DFT results

Q: What does LAK give for ordered Si0.5Sn0.5 [P3m1] (under biaxial strain of +2% in the (11-20) plane)?
A: The density of states within about 0.2 eV of the Fermi level is 0.135 states/eV per atom.

Q: What does PW91 give for cubic perovskite MoCaO3 [Pm-3m] (under 3 GPa pressure)?
A: The density of states within about 0.2 eV of the Fermi level is 0.361 states/eV per atom.

Task: estimate the PET-OMAD-S (machine-learned potential) result for WGeSi [Pm] (remark: without LO-TO splitting).
Answer: top optical phonon 382 cm⁻¹

Q: What does r2SCAN give for WTiHfN3 [P3m1]?
A: The density of states within about 0.2 eV of the Fermi level is 0.432 states/eV per atom.

Q: What does bond-order (force field) give for ordered Cd0.5Zn0.5Te [P3m1] (under biaxial strain of +3% in the (0001) plane, other dimensions fixed) (remark: without LO-TO splitting)?
A: The top optical phonon is 213 cm⁻¹.

Task: estimate the r2SCAN result for Sn3Cu12Sb [Pmm2] (under biaxial strain of +0.75% in the (001) plane).
Answer: longest distance from Cu to its first shell of neighbours 3.001 Å and strain normal to the (001) plane -1.208 %

Q: What does PBEsol give for ordered Zr0.5Ti0.5Si [Pmmn]?
A: The lattice constant a is 3.675 Å, the lattice constant b is 7.451 Å, the lattice constant c is 4.731 Å, the density is 5.006 g/cm³ and the mean distance to the nearest neighbour is 2.607 Å.

Q: What does PBE give for rutile-type VF2 (under biaxial strain of -0.5% in the (001) plane)?
A: The lattice constant a is 4.805 Å, the lattice constant c is 3.300 Å, the density is 3.877 g/cm³, the mean distance to the nearest neighbour is 2.086 Å, the shortest distance from F to its first shell of neighbours is 2.086 Å and the longest distance from F to its first shell of neighbours is 2.108 Å.
Experimentally, unstrained VF2 (rutile, P42/mnm) has a = 4.8, c = 3.24 Å (X-ray diffraction). Experimentally, unstrained VF2 (tetragonal, P42/mnm) has a density of 3960 kg/m³.